When the reaction Al(iPr-amd)I* → Al(iPr-amd)* + I* on Al/Co-terminated CoAl(110) (iPr-amd: N,N'-diisopropylacetamidinate) is calculated with rev-vdW-DF2, the r(Al···I) of the scissile bond in the transition structure is 4.47 angstrom, the magnitude of the TS imaginary frequency with the slab atoms held fixed is 27 cm^-1, the total net Bader charge of the adsorbed species in the TS geometry is 0.48 e and the ΔZPE‡ (forward) is -0.03 eV. We ran HSE06 on r2SCAN geometries on an O atom (neighbours Ga at 1.85 Å (which has 4 O), Ga at 1.86 Å (4 O), Ga at 1.92 Å (4 O); 2.78 Å from the defect) at an O vacancy holding one H (charge +1; as H on metal; the missing O was bonded to 2 Ga and 2 Zn; nearest metals Ga at 1.9 Å, Zn at 2.0 Å, Zn at 2.3 Å, Ga at 2.4 Å and Ga at 3.2 Å) in gallium zinc oxide (amorphous, 5 Ga per 1 Zn) (remark: such values missed their lab check; a learned potential made the glass) and found that its ¹⁷O quadrupole coupling C_Q (eQV_zz/h) is 6.13 MHz and its asymmetry η$_{Q}$ of the quadrupole coupling tensor is 0.52. We ran r2SCAN+rVV10 on a free-standing (100) film of 6 cation layers cut from monoclinic (P21/c) Hf0.5Zr0.5O2 (Hf and Zr in alternate planes, with 2 NH3 taken up on each face per 27 Å² cell) (remark: the same calculation in HSE06 missed its lab check; sensitive to the arrangement of H; the k-mesh can miss a band edge) and found that its bulk-referenced ionization potential (average of the two surfaces) is 4.46 eV. We ran optB88-vdW//rev-vdW-DF2 on adsorbed MoCl$_{4}$ on Mo(110) with preadsorbed H at 10.7 atoms/nm² (1.12 nm² surface supercell) (remark: the same calculation in rev-vdW-DF2 missed its lab check on clean surfaces; it may split as it lands; an adsorbed state may be short-lived) and found that its E$_{ads}$ − E$_{ads}$(clean surface), positive if weaker is 1.33 eV. We ran PBE0-D3(BJ) on the gas-phase reaction TeH(NHMe) → TeH + NHMe and found that its length of the Te-N bond to the dissociating ligand before dissociation is 2.013 angstrom, its total Wiberg-Mayer bond index to the leaving ligand is 0.94, its relaxed force constant of the breaking bond is 252 N/m, its Σq_Bader over the atoms of the leaving ligand, reactant state is -0.41 e and its vertical electronic dissociation energy (unrelaxed fragments) is 224 kJ mol⁻¹. When the transition state for N penetration into the Ir(111) surface (1.7 × 10¹⁴ N atoms/cm², between the preferred subsurface site in the top 2.15 Å and the preferred site 2.15–4.3 Å deep) is calculated with rev-vdW-DF2, the maximum displacement of the host atoms is 0.37 angstrom and the energy cost of distorting the host lattice is 2.42 eV. When a $\mathrm{Ca_{Si}}$ center in GeSi$_{3}$ [P$\bar{4}$m2, no. 115] (chemically ordered alloy, 2g lattice site, coordination shell of 2 Si and 2 Ge with mean radius 2.38 Å) is calculated with DD-RSH-CAM (remark: may be too deep; this method missed its lab check on levels), the E$_{ZPL}$ (electron capture, initial charge 0) is 0.47 eV. When a Ge atom (in Cl3Ge; bonded to 3 Cl, and to Co of the surface) of reacted GeCl4 (split into Cl3Ge (on Co and Si) and Cl (on Co and Si)) on CoSi$_{2}$(111) (bare, Si-Co-Si termination) (surface concentration Γ = 0.91 nm⁻²) is calculated with RPBE ΔSCF on r2SCAN+rVV10 geometries (remark: its lab check passed, but had no case like this; a 3p hole stands in for the 3d one; other products may be lower), the Ge 3d5/2 binding energy (referenced to the Fermi level, calibrated to one measured line) is 30.57 eV.